Simulation summary

* nitrogen incorporated in place of oxygen in an amorphous Ga-Zn-O network (Ga-to-Zn ratio of 5 to 1), O site, d(Ga–O) = 1.81, 1.92 Å and d(Zn–O) = 2.02 Å in the defect-free cell: HISS (remark: a learned potential made the glass; not checked against measurements, and a related check on crystals missed; one site in one model) (+1/-1) CTL below the CBM 2.06 eV, (+1/-1) CTL above the VBM 2.38 eV